Calculated properties

DFT-r2SCAN predicts that MnPd3Au12 [P4/mmm] has a volume of 16.9 Å³ per atom.

r2SCAN+rVV10 gives AgSr2N [R3m] a volume of 24.3 Å³ per atom.

r2SCAN+rVV10 gives NH4F·NH3 [Pca21] a volume of 8.2 Å³ per atom.

DFT-r2SCAN predicts that CuRhZr [Imm2] has a volume of 15.8 Å³ per atom.

r2SCAN+rVV10 predicts that VZrSe4 [C2/m] has a volume of 23.1 Å³ per atom.

DFT-r2SCAN gives AgCuPdMg [F-43m] a volume of 15.0 Å³ per atom.

DFT-r2SCAN gives CuMnAsS4 [Imma] a volume of 18.1 Å³ per atom.

DFT-r2SCAN predicts that SnZn4Mg [F-43m] has a volume of 17.4 Å³ per atom.

DFT-r2SCAN predicts that Cs4AgBi [C2/c] has a volume of 53.1 Å³ per atom.

DFT-r2SCAN gives Al6Cu6Hf [Immm] a volume of 13.7 Å³ per atom.

DFT-r2SCAN gives Sc4AlC2Bi [P-6m2] a volume of 18.3 Å³ per atom.

DFT-r2SCAN predicts that Ga11PdCa [C2/m] has a volume of 18.4 Å³ per atom.

DFT-r2SCAN predicts that Ag4Te [I4/m] has a volume of 19.8 Å³ per atom.

r2SCAN+rVV10 predicts that Gd2H2Br3Cl [P3m1] has a volume of 21.9 Å³ per atom.

DFT-r2SCAN predicts that Ru4Nb3Sc [Pmmm] has a volume of 15.9 Å³ per atom.

DFT-r2SCAN predicts that Sc3Bi [I4/mmm] has a volume of 24.0 Å³ per atom.

DFT-r2SCAN gives PtPd2Ba4O10 [P21/c] a volume of 15.3 Å³ per atom.

r2SCAN+rVV10 gives Bi5Pt2Ba4 [P2/m] a volume of 34.2 Å³ per atom.

DFT-r2SCAN gives Au5Y3 [P-62m] a volume of 22.1 Å³ per atom.

r2SCAN+rVV10 gives PdCs4P2Se8 [P21/c] a volume of 33.2 Å³ per atom.

DFT-r2SCAN predicts that WRu4Ga3 [R-3m] has a volume of 13.8 Å³ per atom.

DFT-r2SCAN predicts that Ga4In2Ba3 [P3m1] has a volume of 31.5 Å³ per atom.

r2SCAN+rVV10 gives SrAgCsBr4 [P21/m] a volume of 34.3 Å³ per atom.

DFT-r2SCAN gives Pd7Ge2Te [I4/mmm] a volume of 16.5 Å³ per atom.